DFT results

According to hybrid DFT (HSE06), O vacancy with 2 added F atoms near the amorphous Al2O3/amorphous InGaZnO4 interface (distance from interface 1 into the amorphous InGaZnO4: 6.4 Å) (remark: one site in one model; the defect moves or rebonds away from this site; a lower structure may be missing; not checked against measurements) has a passivation reaction energy (negative if exothermic) exchanging atoms with F2 molecules (Fermi level at mid-gap of amorphous InGaZnO4) of -3.73 eV and a passivation reaction energy (negative if exothermic) from 2 HF, releasing H2 (Fermi level at mid-gap of amorphous InGaZnO4) of 2.08 eV.
At the DFT (r2SCAN) level, an O atom (bonded to 3 In and 1 Zn; 3.64 Å from the defect) at an O vacancy (charge +2; the missing O was bonded to 2 In and 1 Zn; nearest metals Zn at 2.0 Å, In at 2.3 Å, In at 2.6 Å, Ga at 3.2 Å and Zn at 3.3 Å) in non-crystalline In–Ga–Zn oxide with [In]:[Ga]:[Zn] = 3:1:2 (remark: not checked against measurements; a learned potential made the glass; without the cell's charged background, about 0.2 eV higher per unit of positive charge; with the core hole its sign may differ) shows an initial-state O 1s binding-energy shift (relative to its element's mean in the defect-free film) of 0.28 eV and an initial-state O 1s binding-energy shift (relative to the same atom without the defect) of 0.04 eV.
According to ωB97M(2)//PBE0-D3(BJ), the gas-phase reaction VBr2 → VBr + Br has a bond dissociation enthalpy at 298 K of 405.6 kJ/mol.
According to PBE0-D3(BJ)//ωB97X-D3(BJ), the gas-phase dissociative electron attachment e⁻ + AlCl2(NHMe) → AlCl(NHMe)⁻ + Cl (remark: not checked against measurements) has a thermochemical threshold energy at 0 K of 3.34 eV.
According to PBE0-D3(BJ)/SMD//B3LYP-D4, the aqueous cleavage of the In-O bond of In(OH)2(H2O)-OSi(OH)3 (a cluster model of a silicate of In) by water (hydrolytic cleavage in neat water with 3 additional explicit waters) (remark: this method missed its lab check; includes the metal's uptake of water; the metal may hold too few waters; forms with a further bridge, which can be much lower, were left out) has a Gibbs energy of the reactant complex relative to the separated reactants (25 °C) of -26.7 kJ/mol, a Gibbs energy of the transition state relative to the separated reactants (In-O breaks, 25 °C) of 5.0 kJ/mol and a Gibbs energy of the product complex relative to the separated reactants (25 °C) of -15.4 kJ/mol.
At the harmonic transition-state theory on r2SCAN+rVV10//rev-vdW-DF2 level, H atom transfer from adsorbed CH3 to the Si-terminated (112) surface of tetragonal WSi2, leaving CH2* (remark: the same calculation in rev-vdW-DF2 missed its lab check on barriers; the surface itself rearranges) shows a log10 of the forward rate constant in s⁻¹ (200 °C) of -3.0, a log10 of the forward rate constant in s⁻¹ (300 °C) of -0.4, a log10 of the forward rate constant in s⁻¹ (400 °C) of 1.5 and a log10 of the backward rate constant in s⁻¹ (300 °C, per site at unit coverages) of 2.8.
At the transition-state theory on r2SCAN+rVV10 with rev-vdW-DF2's prefactor level, a single Ni adatom on the bare Ti termination of TiN(111) (remark: this method missed its lab check on barriers; the program warned about an electronic state; the slab's magnetism may be an artefact; only a scale, as the barrier is under 3 kT) shows a rate per path of hopping in the easiest direction (400 °C) of 1.9e+11 s⁻¹.
According to ωB97M-V/SMD//B3LYP-D4, the aqueous cleavage of the Si-N bond of Si(NH2)2F-N(SiH3)2 (a cluster model of silicon nitride) by water (helped by H3PO4) (3 further explicit waters, etchant at 1 mol/L, an alternative to the lowest path found, associative path) (remark: this method missed its lab check; ωB97M-V's Si-N barriers are far below those from measured etch rates) has a Gibbs energy barrier at 25 °C (largest rise from the reactants or any minimum reached first) of 39.0 kJ/mol.
According to LAK on r2SCAN geometries, an O atom (bonded to 3 Ga; 2.71 Å from the defect) at interstitial H (charge -1; as a hydroxyl; nearest metals Ga at 2.4 Å, Ga at 2.4 Å, In at 2.5 Å, In at 2.6 Å and Ga at 3.0 Å) in amorphous In-Ga mixed oxide with a molar In-to-Ga ratio of 1:5 (remark: such values missed their lab check; a learned potential made the glass; metals trap two of the electrons, and in HSE06 such forms are almost never as stable as charge +1) has a quadrupole coupling C_Q of ¹⁷O of 5.12 MHz.
At the r2SCAN+rVV10 level, Zr(NEtMe)4 adsorbed on bare W(110) (molecular adsorption, coverage 0.67 nm⁻²) shows a shortest bond from adsorbate N to surface W of 2.29 Å, a largest change in Zr-N bond length on adsorption of 0.156 Å, a largest change in C-N bond length on adsorption of 0.028 Å and a largest change in C-H bond length on adsorption of 0.026 Å.
At the DFT (r2SCAN) level, Al-terminated C2/m CuAl(001) under a thin melt-quenched Al2O3 layer (layer of 51 atoms per nm², mean of 2 samples, cut with its top layer 0.22 Å above the next (Al) layer, termination variant 1, 146 Å² surface cell, cell with β = 125°) (remark: a learned potential made the layer; the bare face reconstructs in this cell) shows a mean Al-Al bond length between added atoms and the substrate of 2.74 Å and a mean Al-O bond length between added atoms and the substrate of 1.84 Å.
At the DFT (LDA) level, antiparallel bilayer HfS2 sliding from AbC AcB to AbC BaC stacking (4 GPa out-of-plane compression, bottom-to-top site notation, anions capitalized) (remark: not checked against measurements) shows an energy of a shear domain wall (Frenkel-Kontorova model) of 1.089 eV/nm, an energy of a tensile domain wall (Frenkel-Kontorova model) of 1.694 eV/nm and a width of a tensile domain wall (Frenkel-Kontorova model) of 4.49 nm.
At the DFT (r2SCAN) level, rhenium substituting for tin in rutile tin(IV) oxide [P42/mnm] (charge state +3) (remark: such values missed their lab check, which had only other elements) shows an initial-state Sn 3d binding-energy shift from the perfect crystal (mean over 2 atoms 3.2 Å from the defect's centre) of 1.52 eV.
At the transition-state theory on r2SCAN+rVV10 level, isopropoxodimethylaluminium adsorbed on clean Cu(111) (lateral cell area: 0.88 nm²) shows a Arrhenius activation energy of molecular desorption (250 °C) of 1.51 eV, a log10 of the prefactor of molecular desorption in s⁻¹ (250 °C) of 18.3, a log10 of the rate constant of molecular desorption in s⁻¹ (150 °C) of 0.4, a log10 of the rate constant of molecular desorption in s⁻¹ (250 °C) of 3.8, a log10 of the rate constant of molecular desorption in s⁻¹ (350 °C) of 6.1 and a log10 of the rate constant of molecular desorption in s⁻¹ (450 °C) of 7.8.
According to ωB97M-V//ωB97X-D3(BJ), F atom loss from gaseous MnF4 to form MnF3 (remark: not checked against measurements) has a bond dissociation energy at 0 K of 2.26 eV.
According to RPBE//rev-vdW-DF2, the elementary step Rh(CH3CH(CH2)CH3)(CO)2* + H* → Rh(CO)2* + CH3CH(CH3)CH3* over RhAl(110) with mixed Al/Rh termination (remark: this method puts whole depositions too far uphill) has a reaction energy (each species adsorbed separately) of -0.99 eV.
According to LAK on r2SCAN geometries, an O atom (bonded to 4 Zn; 3.01 Å from the defect) at interstitial H (charge +1; as a hydroxyl; nearest metals Zn at 2.5 Å, Zn at 2.5 Å, Zn at 2.6 Å, Zn at 2.6 Å and Zn at 2.6 Å) in amorphous In-Zn mixed oxide with a molar In-to-Zn ratio of 1:3 (remark: such values missed their lab check; a learned potential made the glass; includes a lasting rearrangement of the glass) has a quadrupole coupling C_Q of ¹⁷O of -3.10 MHz.
At the r2SCAN + Boltzmann transport with a constant relaxation time level, Lu3Pt4 [R-3] (r2SCAN-relaxed structure) (remark: this method missed its lab check on Hall coefficients for a constant mean free path; the mean Hall coefficient's sign depends on the scattering that is assumed) shows an ordinary weak-field Hall coefficient at 295 K (negative if electron-like) (field along a) of -0.386 ×10⁻¹⁰ m³/C, an ordinary weak-field Hall coefficient at 295 K (negative if electron-like) (field along c) of -3.02 ×10⁻¹⁰ m³/C and an ordinary weak-field Hall coefficient at 295 K (negative if electron-like) (averaged over directions) of -1.26 ×10⁻¹⁰ m³/C.
According to r2SCAN+rVV10, ZrO2:(La,Ta) in the polar Pca2₁ phase, on 6.25% and 6.25% of cation sites respectively ((001) film with εxx = εyy = 0% in the film plane, one quasirandom Zr28La2Ta2O64 supercell, monodomain, index 1 for the long axis, index 3 for the polarization direction relative to fluorite) (remark: not checked against measurements) has a piezoelectric constant d33,f of a clamped film (along its normal) of -5.48 pm/V.
At the transition-state theory on HSE06-D3(BJ)//r2SCAN+rVV10 level, (benzene)(1,3-cyclohexadiene)ruthenium adsorbed on a full inhibitor layer of (dimethylamino)trimethylsilane (bound by SiMe3(NMe2) + H* → SiC3H9* + C2H7N; 0.7 per nm²) on methylated amorphous SiO2 with 2.8 Si-CH3/nm² and 1.4 OH/nm² (model of SiOCH) (A = 1.45 nm², P = 10 Pa) (remark: not checked against measurements; one patch of a glass that a learned potential made; the slab may have a lower form; with estimated vibrations) shows a log10 of the equilibrium fractional coverage by the intact molecule, ignoring reactions (250 °C) of -7.7.
According to DFT (r2SCAN), an O atom (bonded to 1 In, 1 Ga and 2 Zn; 2.88 Å from the defect) at an O vacancy (charge 0; the missing O was bonded to 2 In and 2 Zn; nearest metals Zn at 1.6 Å, In at 1.7 Å, In at 2.4 Å, Zn at 2.4 Å and Zn at 3.7 Å) in non-crystalline In–Ga–Zn oxide with [In]:[Ga]:[Zn] = 2:1:3 (remark: not checked against measurements; a learned potential made the glass; with the core hole its sign may differ) has an initial-state O 1s binding-energy shift (relative to its element's mean in the defect-free film) of -0.51 eV and an initial-state O 1s binding-energy shift (relative to the same atom without the defect) of 0.02 eV.
According to ωB97M-V//ωB97X-D3(BJ), the gas-phase dissociative electron attachment e⁻ + AsHPh → AsPh + H⁻ (remark: not checked against measurements) has a thermochemical threshold energy at 0 K of 2.14 eV.
According to r2SCAN+rVV10, a surface Ru atom (bonded to 9 Ru, and to C and Al of the adsorbate; 1.1 Å below the adsorbate-free surface's top heavy atom) beside reacted AlMe3 (split into C2H6Al (on O and Ru) and CH3 (on Ru)) on Ru(0001) surface with a 1/4 ML p(2×2) oxygen adlayer in hcp hollow sites (0.99 nm⁻² coverage) (remark: other products may be lower) has a shortest bond length Ru-Ru of 2.60 Å, a longest bond length Ru-Ru of 2.74 Å, a bond length Ru-C (to the adsorbate) of 2.52 Å and a bond length Ru-Al (to the adsorbate) of 2.91 Å.
At the r2SCAN + T-matrix and Boltzmann transport level, a substitutional fluorine dopant in diamond (carbon) (zero net charge, N↑ − N↓ = 1) (remark: this method missed its lab check; leaves out scattering by the defect's spin or reorientation) shows a lattice thermal conductivity at 300 K (1e17 defects/cm³) of 2320 W/(m K), a lattice thermal conductivity at 300 K (1e18 defects/cm³) of 2190 W/(m K), a lattice thermal conductivity at 300 K (1e19 defects/cm³) of 1550 W/(m K), a lattice thermal conductivity at 300 K (1e20 defects/cm³) of 649 W/(m K) and a lattice thermal conductivity at 300 K (1e21 defects/cm³) of 236 W/(m K).
According to rev-vdW-DF2, TaF2_ads → TaF_ads + F_ads on aluminum-terminated Al3Ta(110) (remark: DFT didn't follow the whole path) has a Ta-F distance in the transition state (breaking bond) of 2.77 Å, a magnitude of the transition state's imaginary frequency (rigid slab) of 61 cm-1, a net Bader charge on the adsorbate in the transition state of -1.31 e and a zero-point correction to the forward barrier of -0.02 eV.
At the B3LYP-D4/C-PCM with no outer waters level, the CH4N5⁺ cation in water (singlet, protonated at ring N ×2; ligand, in any protonation state: 5-aminotetrazolate) shows a N-H bond length of the most positive H of 1.023 Å and a zero-point energy of 201.0 kJ/mol.
At the PBE0-D3(BJ) on r2SCAN+rVV10 geometries level, the reaction Si-O + H2O → Si-OH + H-O of one molecule with one Si-O bond in non-crystalline CaMgSi2O6 (at one typical 1.62 Å bond of the attacked SiO4 unit, leaving O shared by 1 Si and 2 Ca, its other bonds at 94° and 108° to this one) (remark: a learned potential made the glass) shows a calculated gap of the cell at Γ (before the molecule comes) of 6.39 eV, a calculated gap of the cell at Γ (with the molecule beside it, before it reacts) of 6.31 eV and a calculated gap of the cell at Γ (in the product) of 6.45 eV.
According to DFT (r2SCAN), (Zn, Zr)-codoped w-AlN with Zn on 16.7% and Zr on 16.7% of cation sites ((0001) epitaxial film, +1% biaxial strain, alloy modeled by one Al32Zn8Zr8N48 SQS) (remark: the same calculation in r2SCAN+rVV10 missed its lab check) has an optical permittivity perpendicular to c of 5.22 and an optical permittivity along c of 5.41.
According to PBE0-D3(BJ), gaseous Si(vinyl)4 has a Si-C distance (centre to ligand) of 1.865 Å, an intrinsic atomic orbital charge on the central Si of 1.12 e and a Bader charge on the central Si of 2.86 e.
At the PBE0-D3(BJ) on r2SCAN+rVV10 geometries level, one H2O molecule in non-crystalline Al2SiO5 (in the ring of 3 Al, 4 Si and 7 O forming one cell's limiting constriction, whose centre lies 1.45 Å from the nearest atom of the undistorted network, shortest contact 1.71 Å for H···O) (remark: not checked against measurements; a learned potential made the glass; for the intact gas, which may also react with the glass) shows a barrier to permeation (highest point of the easiest path through the glass, relative to the free gas) of 1.09 eV and a barrier to diffusion (highest point of the easiest path through the glass, relative to the lowest site) of 2.01 eV.
According to ωB97M(2)//PBE0-D3(BJ), the gas-phase reaction AlBr → Al + Br (remark: not checked against measurements) has a reaction enthalpy at 298 K of 442.3 kJ/mol.
According to r2SCAN on r2SCAN+rVV10 geometries, intact adsorbed CF3COOH on hydroxylated monoclinic HfO2(-111), with 2.3 terminal OH and 2.3 bridging OH per nm² (coverage 0.76 per nm²) (remark: at best metastable, as a reacted form is lower; a bond of the surface opens) has a shift of the vacuum level by the adsorbate (relative to the adsorbate-free surface) of 0.41 eV.